DFT results

Q: What does r2SCAN give for ordered In₀.₇₅Al₀.₂₅P₀.₂₅As₀.₇₅ (R3m) (uniaxial strain ε = +3% along [11̄00]) (remark: without LO-TO splitting)?
A: The highest-frequency Γ mode without LO–TO splitting is 361 cm-1.

Task: estimate the PET-MAD-S 1.6 (machine-learned potential) result for Ba₄Cd₂BiAsSb₂ (Pm) (remark: without LO-TO splitting).
Answer: highest-frequency Γ mode without LO–TO splitting 162 cm-1